DFT results

AuCu4Y (No. 216) by DFT (PBEsol) → bulk modulus B0 137 GPa
LaAu (Pnma) by PET-OMat-S (machine-learned potential) → bulk modulus B0 63 GPa
B4Fe3Mo (No. 6) by PET-OMat-S (machine-learned potential) → bulk modulus B0 237 GPa
Al6MoTi (No. 12) by PET-OMat-S (machine-learned potential) → bulk modulus B0 121 GPa
Co4GaN2Zn (No. 187) by DFT (r2SCAN) → bulk modulus B0 204 GPa
In2S4Te (No. 12) by r2SCAN+D3(BJ) → bulk modulus B0 20 GPa
BaScTe2F (P4/mmm) by PET-MAD-S 1.6 (machine-learned potential) → bulk modulus B0 53 GPa
GeInSb (No. 160) by DFT (r2SCAN) → bulk modulus B0 27 GPa
AlCsS2 (No. 15) by DFT (r2SCAN) → bulk modulus B0 17 GPa
cotunnite-type CdF2 by DFT (PBEsol) → bulk modulus B0 86 GPa [measured: CdF2 (Fm-3m): bulk modulus 106 GPa]
Al2Te4Zn (No. 111) by DFT (r2SCAN) → bulk modulus B0 39 GPa
SrScAgTe3 (C2/m) by DFT (r2SCAN) → bulk modulus B0 44 GPa
Cu5NiRu2 (No. 47) by PET-OMat-S (machine-learned potential) → bulk modulus B0 178 GPa
BaAuZn2Pb (I4mm), on the lattice of BaAuZn2Ge by DFT (r2SCAN) → bulk modulus B0 99 GPa
P6Sc8Zr (No. 148), at a pressure of 1.5 GPa by PET-OMAD-S (machine-learned potential) → bulk modulus B0 80 GPa
CuInSn (No. 166) by DFT (PBEsol) → bulk modulus B0 63 GPa
MoPt3Si5 (No. 156) by DFT (PBEsol) → bulk modulus B0 175 GPa
AgAl2Se4 (P-42m) by DFT (r2SCAN) → bulk modulus B0 39 GPa
PrMnTiSn2 (I-4m2) by MACE-MPA-0 (machine-learned potential) → bulk modulus B0 68 GPa
Co4Fe3Si (No. 139) by hybrid DFT (HSE06) → bulk modulus B0 198 GPa
Fe2InTi (No. 123) by DFT (PBEsol) → bulk modulus B0 177 GPa
CuIn2SbSe2 (No. 119), same cell size and shape as CuIn2AsSe2 by MACE-MPA-0 (machine-learned potential) → bulk modulus B0 65 GPa
Au2Ba (No. 191) by SOGGA11 → bulk modulus B0 37 GPa
Co3Ni3Pt2 (No. 160) by EAM (force field) → bulk modulus B0 183 GPa
Zr6MnSn2 (P-62m) by DFT (PBEsol) → bulk modulus B0 115 GPa
Ag2AuIn4 (No. 12) by DFT (PBEsol) → bulk modulus B0 57 GPa
Bi2CaTl2 (No. 194) by hybrid DFT (HSE06) → bulk modulus B0 29 GPa
GeMgSe2 (No. 123) by PET-MAD-S 1.6 (machine-learned potential) → bulk modulus B0 62 GPa
SrAg3Al2 (P6/mmm) by SevenNet-0 (machine-learned potential) → bulk modulus B0 60 GPa
Fe4Ga3Ge (No. 123) by PET-OMat-S (machine-learned potential) → bulk modulus B0 170 GPa
MnFe2Pt9 (P4/mmm) by MACE-MPA-0 (machine-learned potential) (remark: not the ground state) → bulk modulus B0 240 GPa
Pd2Ni (P-3m1) by DFT (PBEsol) → bulk modulus B0 204 GPa